| Compound | Case | Theory | Remark | Result |
|---|---|---|---|---|
| bare Mo(110) slab | reaction MoO2Cl2 → MoO2Cl* + Cl* at a full inhibitor layer of 3-hexyne (bound by hexyne → C6H9* + ½ H2; 3.3 per nm²), less one molecule per cell,, 1.54 nm² surface unit cell | r²SCAN+rVV10 | an unconfirmed saddle | Bader charge of the reacting Cl atom at the transition state -0.63 e |
| Nb(110) with its terrace covered by 4.9 Cl per nm² | etch step *NbCl3 + *Cl → NbCl4(g) (the Nb is an adatom, and takes Cl from the terrace), surface unit cell of 1.23 nm² | r²SCAN+rVV10 | - | Bader charge of the reacting Cl atom at the transition state -0.72 e |
| bare Ag(111) | etch step HCl(g) → Cl (on 3 Ag) + H (on 3 Ag) (HCl breaking its H-Cl bond), 1.15 nm² cell | r²SCAN+rVV10 | - | Bader charge of the reacting Cl atom at the transition state -0.47 e; Bader charge of the reacting H atom at the transition state 0.08 e |
| low-cristobalite SiO2(101) carrying 4.9 surface-bound Cl per nm² | reaction Mo(CO)6 → Mo(CO)5* + CO, 1.63 nm² surface unit cell | r²SCAN+rVV10 | - | Bader charge of the reacting Cl atom at the transition state -0.78 e; Bader charge of the reacting Mo atom at the transition state 1.40 e; Bader charge of the reacting C atom at the transition state 1.16 e |
| W(110) with its terrace covered by 5.3 Cl per nm² | etch step *WO2Cl + *Cl → WO2Cl2(g) (the W is an adatom, and takes Cl from the terrace), surface unit cell of 1.13 nm² | r²SCAN+rVV10 | - | Bader charge of the reacting Cl atom at the transition state -0.60 e |
| Ta(110) with 0.8 Cl per nm² on its terrace | etch step *TaCl3 + *Cl → TaCl4(g) (the Ta is an adatom, and takes Cl from the terrace), 1.23 nm² cell | r²SCAN+rVV10 | its electronic state is in doubt | Bader charge of the reacting Cl atom at the transition state -0.73 e |
| GaN(0001)-(2×2)-Ga_ad, clean surface | reaction GaCl3(g) → GaCl2* + Cl* (dissociative adsorption; GaCl2 goes to the Ga adatom and Cl to the Ga rest atom) at an adatom and the nearest rest atom (bare Ga and bare Ga), surface cell area 1.05 nm² | r²SCAN+rVV10 | the saddle may be that of another motion | Bader charge of the reacting Cl atom at the transition state -0.68 e |
| CuCl (110) | ligand transfer Cl* + Hacac → acac* + HCl, which hands acac to a top Cu atom (originally bonded to 3 Cl), surface unit cell of 1.60 nm² | r²SCAN+rVV10 | the whole slab distorted, so it may not be the real surface | Bader charge of the reacting Cl atom at the transition state -0.34 e; Bader charge of the reacting H atom at the transition state 0.31 e; Bader charge of the reacting O atom at the transition state -1.22 e |
| Re(0001) with its terrace covered by 3.8 Cl per nm² | etch step *ReO3 + *Cl → ReO3Cl(g) (the Re is an adatom, and takes Cl from the terrace), surface unit cell of 1.05 nm² | r²SCAN+rVV10 | other bonds change too | Bader charge of the reacting Cl atom at the transition state -0.56 e |
| Ru(0001) with its terrace covered by 4.0 Cl per nm² | etch step *RuO2Cl + *Cl → RuO2Cl2(g) (the Ru is an adatom, and takes Cl from the terrace), surface unit cell of 1.01 nm² | r²SCAN+rVV10 | - | Bader charge of the reacting Cl atom at the transition state -0.51 e |